clean Cu(111), surface Cu atom (bonded to 9 Cu, and to C of the adsorbate; level with the adsorbate-free surface's top heavy atom; one of 3 alike) beside intact adsorbed CN, adsorbate coverage of 1.14 per nm² / r²SCAN+rVV10 / min. Cu-Cu bond distance 2.50 Å / longest Cu-Cu bond distance 2.56 Å / Cu–C bond length to the adsorbate 2.04 Å